DFT results

Q: What does GGA-PBEsol give for TiTa2AlC2 (P3m1) (+2.25% shear strain between [11-20] and [0001])?
A: The mean distance to the nearest neighbour is 2.242 Å, the shortest distance from Ta to its first shell of neighbours is 2.128 Å and the longest distance from Ta to its first shell of neighbours is 2.236 Å.